DFT results

When a Zn atom (bonded to 5 O at 2.02 to 2.10 Å) in melt-quenched amorphous InGaZnO₄ (quench rate 3 K/ps) (undefected host, quenched structure no. 3) is calculated with HSE06 on r2SCAN geometries (remark: such values missed their lab check; a learned potential made the glass), the zinc-67 quadrupolar coupling C_Q is 14.3 MHz.